Calculated properties

| crystal | case | theory | remark | log10 of the uptake rate ratio of Ru(0001) to SiO2 at 150 °C | log10 of the uptake rate ratio of Ru(0001) to SiO2 at 250 °C | log10 of the uptake rate ratio of Ru(0001) to SiO2 at 350 °C |
|---|---|---|---|---|---|---|
| clean Ru(0001) surface versus an a-SiO2 surface with 4.1 OH groups per nm² | initial uptake of (2,4-dimethylpentadienyl)(ethylcyclopentadienyl)ruthenium after the inhibitor bis(dimethylamino)dimethylsilane (100 Pa; a full layer wherever it stays), precursor pressure of 10 Pa | transition-state theory on r²SCAN+rVV10 (no better than guessing on published processes) | this method missed its lab check on sticking probabilities; first steps on ideal surfaces, not a film's selectivity; one patch of a glass that a learned potential made; the slab has a lower form; this approach missed its lab check on selectivity; uptake on Ru(0001) may be too high; uptake on SiO2 is rough | 12.0 | 8.5 | 6.2 |